Calculated properties

TlNbOBr4 (C2) by r2SCAN+rVV10 → nearest-neighbour Nb–O distance 1.77 Å, nearest-neighbour Nb–Br distance 2.55 Å, nearest-neighbour Tl–Br distance 3.31 Å
BaLaCuTe3 (Pnma) by r2SCAN+rVV10 and r2SCAN → ⟨ħω_LO⟩ 17 meV
Na2PdO3 (C2/m), at T = 300 K by DFT (r2SCAN) → median velocity of phonons carrying heat along the worst-conducting direction 2.2 km/s, median phonon lifetime (heat-carrying modes, minimum-κ direction) 12 ps
Ba3SiO (Imma), conduction electrons by r2SCAN + SOC (remark: The undoped crystal's own electrons and holes change the coefficient by 10 μV/K or more up to 10¹⁸ per cm³ at 300 K, up to 10¹⁹ at 600 K and up to 10²⁰ at 900 K, and the second set's often at heavier doping and lower temperature too. Those values hang on the gap, and on giving electrons and holes the same relaxation time. r2SCAN usually makes a gap too narrow. HSE06 gives these bands a gap of 0.34 eV) → Seebeck coefficient at 900 K and a carrier concentration of 1e+18 cm⁻³ -11 μV K⁻¹, Seebeck coefficient at 900 K and a carrier concentration of 1e+19 cm⁻³ -72 μV K⁻¹, Seebeck coefficient at 900 K and a carrier concentration of 1e+20 cm⁻³ -206 μV K⁻¹, Seebeck coefficient at 900 K and a carrier concentration of 1e+21 cm⁻³ -97 μV K⁻¹
YBiO4 (P21/c), at T = 300 K by DFT (r2SCAN) → median mean free path of heat-carrying phonons 19 nm, median velocity of the phonons responsible for heat conduction 2.6 km/s, median heat-carrier lifetime 6.8 ps
Hf2ZrNi4Sb4 (I-42m), at T = 300 K by DFT (r2SCAN) → intragranular κ_lat along the a axis (grain size 100 nm) 4.7 W m-1 K-1, κ_L ∥ b (within one 100 nm grain) 4.7 W m-1 K-1, intragrain lattice thermal conductivity along c for a grain size of 100 nm 4.1 W m-1 K-1
BaAsF5 (Pbcm) by DFT (r2SCAN) → calculated E_g (direct) 5.79 eV
Ag2MgGeO4 (I-4) by DFT (r2SCAN) → electronic dielectric constant 4.13, ε_ion 5.59, n 2.03, n_max − n_min 0.048, normal-incidence reflectivity from ε_∞ 0.116, electronic polarizability volume 13.4 Å³ per formula unit